Within rev-vdW-DF2, N2O* dissociation to N2* + O* at the (0001) surface of ruthenium (remark: this method missed its lab check) is found to have an energy barrier for the surface reaction from the adsorbed initial state of 0.04 eV and a transition-state level on the energy profile, with the gas-phase reactant as zero of -1.21 eV.

Within rev-vdW-DF2, Al(CH3)ClI_ads → Al(CH3)I_ads + Cl_ads on aluminum-terminated theta-phase CuAl2(001) (remark: this method missed its lab check) is found to have an energy barrier for the surface reaction from the adsorbed initial state of 0.35 eV and a transition-state level on the energy profile, with the gas-phase reactant as zero of -1.46 eV.

the reaction SiHCl* → SiH* + Cl* on Co/Si-terminated CoSi(100) was studied in optB88-vdW//rev-vdW-DF2 (remark: the same calculation in rev-vdW-DF2 missed its lab check), where its energy barrier for the surface reaction from the adsorbed initial state equals 0.17 eV.

SiH3SiH2SiH2(a) → SiH2SiH2(a) + SiH3(a) on the (110) face of CsCl-prototype RuSi terminated by both Ru and Si was studied in r2SCAN+rVV10//rev-vdW-DF2 (remark: the same calculation in rev-vdW-DF2 missed its lab check; an adsorbate has partly split; the saddle has no imaginary mode on a rigid slab; an earlier saddle may be higher; further bonds break past the saddle), where its energy barrier for the surface reaction from the adsorbed initial state equals 1.09 eV.

the reaction CH2C(CH2)N* → CH2CN* + CH2* on Cu(111) was studied in rev-vdW-DF2 (remark: this method missed its lab check), where its energy barrier for the surface reaction from the adsorbed initial state equals 1.27 eV.

the reaction Ir(EtCp)(CO)* → Ir(EtCp)* + CO* on Ir(111) was studied in r2SCAN+rVV10//rev-vdW-DF2 (remark: the same calculation in rev-vdW-DF2 missed its lab check), where its energy barrier for the surface reaction from the adsorbed initial state equals 0.04 eV.

Within r2SCAN+rVV10//rev-vdW-DF2, the reaction CCHC* → CHC* + C* on Si-terminated HfSi(210) (axes b < c < a) (remark: the same calculation in rev-vdW-DF2 missed its lab check) is found to have an energy barrier for the surface reaction from the adsorbed initial state of 2.08 eV.

the dissociation of SiCl3N(C(CH3)(NCH3))(CH3)* into SiCl2N(C(CH3)(NCH3))(CH3)* and Cl* on the Si-terminated (011) surface of MnP-type RhSi (axes b < a < c) was studied in rev-vdW-DF2 (remark: this method missed its lab check; a lower, chelated state may have been missed; the saddle is mainly another motion than the bond's breaking), where its energy barrier for the surface reaction from the adsorbed initial state equals 0.45 eV.

the decomposition of surface-bound SiH3SiHSiH3 to surface-bound SiH3SiH and SiH3 on silicon-terminated NiSi2(111) was studied in RPBE//rev-vdW-DF2, where its energy barrier for the surface reaction from the adsorbed initial state equals 0.68 eV.

Within optB88-vdW//rev-vdW-DF2, CH3CH2CH2(ads) → CH3CH2CH(ads) + H(ads) on Al3Sc(111) with mixed Al/Sc termination (remark: the same calculation in rev-vdW-DF2 missed its lab check) is found to have an energy barrier for the surface reaction from the adsorbed initial state of 0.94 eV.

Within r2SCAN+rVV10//rev-vdW-DF2, Ti(NH3)I2(ads) → Ti(NH2)I2(ads) + H(ads) on TiN(100) with mixed N/Ti termination (remark: the same calculation in rev-vdW-DF2 missed its lab check) is found to have an energy barrier for the surface reaction from the adsorbed initial state of 0.56 eV.

Within optB88-vdW//rev-vdW-DF2, CH2CCHCCH2(ads) → CH2CCHCCH(ads) + H(ads) on RhAl(110) with mixed Al/Rh termination (remark: the same calculation in rev-vdW-DF2 missed its lab check; the barrier may be far too high, as the path may not begin at the reactant's lowest pose) is found to have an energy barrier for the surface reaction from the adsorbed initial state of 1.02 eV.

Within optB88-vdW//rev-vdW-DF2, the reaction Ti(CH3)* → Ti* + CH3* on Si-terminated C49-TiSi2(021) (axes a < c < b) (remark: the same calculation in rev-vdW-DF2 missed its lab check) is found to have an energy barrier for the surface reaction from the adsorbed initial state of 1.12 eV.

Within r2SCAN+rVV10//rev-vdW-DF2, the reaction CCN* → C2* + N* on Al-terminated RuAl(100) (remark: the same calculation in rev-vdW-DF2 missed its lab check; a much lower path may exist) is found to have an energy barrier for the surface reaction from the adsorbed initial state of 2.59 eV.

Within rev-vdW-DF2, the formation of surface-bound cyclopentadiene (C5H6) and H from adsorbed cyclo[CH2CH2CHCHCH] on the Al termination of Al3Ta(110) (remark: this method missed its lab check) is found to have an energy barrier for the surface reaction from the adsorbed initial state of 1.25 eV.

the reaction RhCp(CO)2* → Rh(CO)2* + (Cp)* on Rh(111) precovered with 10.2 O per nm² (cell cross-section 1.57 nm^2) was studied in r2SCAN+rVV10//rev-vdW-DF2 (remark: the same calculation in rev-vdW-DF2 missed its lab check on clean surfaces' barriers; the barrier may be far too high, as the path may not begin at the reactant's lowest pose; DFT didn't follow the whole path; the slab's lower magnetic state isn't used), where its energy barrier for the surface reaction from the adsorbed initial state equals 2.44 eV and its transition-state level on the energy profile, with the gas-phase reactant as zero equals -0.55 eV.

the reaction HMe-amd* → Me-amd* + H* on Ni/Si-terminated NiSi(111) (HMe-amd: N,N'-dimethylacetamidine, Me-amd: N,N'-dimethylacetamidinate) was studied in RPBE//rev-vdW-DF2, where its energy barrier for the surface reaction from the adsorbed initial state equals 0.79 eV and its transition-state level on the energy profile, with the gas-phase reactant as zero equals -0.16 eV.

Within r2SCAN+rVV10//rev-vdW-DF2, SiHCl2* dissociation to SiHCl* + Cl* at the (321) surface of molybdenum (remark: the same calculation in rev-vdW-DF2 missed its lab check) is found to have an energy barrier for the surface reaction from the adsorbed initial state of 0.04 eV.

H2O* dissociation to OH* + H* at the (0001) surface of cobalt was studied in optB88-vdW//rev-vdW-DF2 (remark: the same calculation in rev-vdW-DF2 missed its lab check), where its energy barrier for the surface reaction from the adsorbed initial state equals 0.94 eV and its transition-state level on the energy profile, with the gas-phase reactant as zero equals 0.49 eV.

Within r2SCAN+rVV10//rev-vdW-DF2, CH2CHCH* dissociation to CHCHCH* + H* at the (111) surface of nickel (remark: the same calculation in rev-vdW-DF2 missed its lab check) is found to have an energy barrier for the surface reaction from the adsorbed initial state of 0.50 eV.

the reaction Al(iPr-amd)Cl* → Al(iPr-amd)* + Cl* on Al/Co-terminated CoAl(110) (iPr-amd: N,N'-diisopropylacetamidinate) was studied in RPBE//rev-vdW-DF2 (remark: the program warned about an electronic state), where its energy barrier for the surface reaction from the adsorbed initial state equals 0.22 eV.

the reaction MoH(Cp)* → Mo(Cp)* + H* on Si-terminated Mo3Si(110) was studied in optB88-vdW//rev-vdW-DF2 (remark: the same calculation in rev-vdW-DF2 missed its lab check), where its energy barrier for the surface reaction from the adsorbed initial state equals 0.36 eV.

the reaction SiH3Cl* → SiH3* + Cl* on Si-terminated ZrSi2(021) (axes c < a < b) was studied in rev-vdW-DF2 (remark: this method missed its lab check; DFT didn't follow the whole path), where its energy barrier for the surface reaction from the adsorbed initial state equals 0.14 eV and its transition-state level on the energy profile, with the gas-phase reactant as zero equals -0.36 eV.

CH2CH* → CH2* + CH* on Pt(111) was studied in r2SCAN+rVV10//rev-vdW-DF2 (remark: the same calculation in rev-vdW-DF2 missed its lab check), where its energy barrier for the surface reaction from the adsorbed initial state equals 1.53 eV.